DFT results

* SrPdRuGe$_{2}$ (#119), on the lattice of SrNiRuGe2: r2SCAN density of electronic states g(E) within roughly 0.2 eV on either side of the Fermi level 0.286 states/eV per atom, polarization-averaged intraband plasma energy 3.863 eV, intraband plasma energy for polarisation parallel to the basal plane 3.470 eV, ħω_p,c 4.549 eV, direction-averaged resistivity scaling figure of merit (ρ$_{0λ}$) 21.17 10⁻¹⁶ Ω m², resistivity–mean free path product in the basal plane 24.37 10⁻¹⁶ Ω m²
* Nb$_{6}$RhNi (#200): MACE-MPA-0 (machine-learned potential) lowest zone-center optical phonon frequency (negative if imaginary) 95.81 cm⁻¹
* cubic CaF$_{2}$, -2% uniaxial strain along [110]: WC calculated direct band gap 7.536 eV [measured: unstrained CaF2 (fluorite, Fm-3m): smallest direct gap 11.7 eV (single crystal, Γ15-Γ1 interband transition, above exciton peak, reflection spectra)]
* Cu2CdGeTe4 (I-42m): r2SCAN volume per atom 28.7 Å³/atom